Simulation summary

According to LDA, In₂Ge₂O₅ in P3̄m1 (remark: doubtful: the gap is so narrow that the bands may be inverted) has a hole effective mass (harmonic mean over directions) of 1.217 m_0.

According to PBE, ordered Ge₀.₁₂₅Si₀.₈₇₅ in P4̄m2 ((001)-plane biaxial strain: -2%) has a hole effective mass (harmonic mean over directions) of 0.199 m_0, an energy difference ΔE with respect to the unstrained lattice of 8.809 meV/atom and an average in-plane stress (σxx + σyy)/2 (tensile > 0) of -3.451 GPa.

At the PBEsol level, ordered In₀.₇₅Ga₀.₂₅P in R3m ([0001] axis strained uniaxially by -1.5%) shows a hole effective mass (harmonic mean over directions) of 0.206 m_0, an energy difference ΔE with respect to the unstrained lattice of 2.048 meV/atom and a uniaxial stress (tension positive) of -1.773 GPa.

At the PBE level, BaAl₂HfO₆ in P4/mmm shows a hole effective mass (harmonic mean over directions) of 2.071 m_0.

At the r²SCAN level, Ga₅Al₂P₂As₅ in R3m shows a hole effective mass (harmonic mean over directions) of 0.185 m_0.

According to PBE, LaScAl₂O₆ in Imm2 has a hole effective mass (harmonic mean over directions) of 1.116 m_0.

According to SCAN, H₂HgGeO₄ in Pmc2₁ (in the unit cell of H₂HgSiO₄) (remark: doubtful: a control may not isolate what it is meant to, or may not be quite as described) has a hole effective mass (harmonic mean over directions) of 1.728 m_0.

At the PBEsol level, cubic PbZrO3 in Pm-3m (remark: doubtful) shows a hole effective mass (harmonic mean over directions) of 0.452 m_0.

At the PBE level, In₂GeSiO₇ in Cm ((001)-plane biaxial strain: +3%, cell clamped out of plane) (remark: doubtful) shows a hole effective mass (harmonic mean over directions) of 1.576 m_0.

According to LDA, In₂GaSe₃ in C2/m has a hole effective mass (harmonic mean over directions) of 0.230 m_0, a shear modulus (VRH average) of 19.53 GPa and a Young's modulus (Voigt–Reuss–Hill average) of 48.99 GPa.

According to PW91, rhombohedral BiAlO₃ ([0001] axis strained uniaxially by -2.4%) has a hole effective mass (harmonic mean over directions) of 1.187 m_0.

At the PBE level, MgZnO2 in Pm (-2.25% biaxial strain in the (001) plane) shows a hole effective mass (harmonic mean over directions) of 1.084 m_0, an energy difference ΔE with respect to the unstrained lattice of 7.078 meV/atom and an average in-plane stress (σxx + σyy)/2 (tensile > 0) of -3.920 GPa.

According to SCAN, In2Ga2SSe3 in P3m1 (-2% biaxial strain in the (0001) plane) has a hole effective mass (harmonic mean over directions) of 0.440 m_0.

At the revPBE level, GaAl₅P₆ in Cm shows a hole effective mass (harmonic mean over directions) of 0.417 m_0.

According to rSCAN, SnMgS₂ in P4mm (remark: doubtful) has a hole effective mass (harmonic mean over directions) of 0.733 m_0.

At the PBE level, Ga₃AlP₃As in Cm ((010)-plane biaxial strain: -1.5%) (remark: doubtful: the result may have an error that comes from the set-up or the analysis) shows a hole effective mass (harmonic mean over directions) of 0.224 m_0.

According to r²SCAN, Ga₂AlPAs₂ in Imm2 has a hole effective mass (harmonic mean over directions) of 0.206 m_0.

According to LDA, Na₂MgSe₂ in Ibam (remark: doubtful) has a hole effective mass (harmonic mean over directions) of 0.523 m_0.

At the LDA level, CdZn5SeTe5 in P3m1 shows a hole effective mass (harmonic mean over directions) of 0.213 m_0.

At the r²SCAN level, Na₃VO₄ in I4̄2m (remark: doubtful) shows a hole effective mass (harmonic mean over directions) of 6.966 m_0.

At the PBE level, Al₄Ga₃As₇ in R3m (shear strain of +0.75% between the [11̄00] and [0001] directions) shows a hole effective mass (harmonic mean over directions) of 0.149 m_0, an energy difference ΔE with respect to the unstrained lattice of 0.148 meV/atom and a stress in shear of 0.269 GPa.

At the LDA level, wurtzite BN ((0001)-plane biaxial strain: +1.5%, cell clamped out of plane) shows a hole effective mass (harmonic mean over directions) of 0.710 m_0.

According to mBJ, tetragonal BiFeO₃ ((001)-plane biaxial strain: -0.8%) (remark: doubtful) has a hole effective mass (harmonic mean over directions) of 3.039 m_0.

According to PBEsol, SnSi2O6 in C2 (on the lattice of TiSi2O6) (remark: doubtful) has a hole effective mass (harmonic mean over directions) of 3.039 m_0.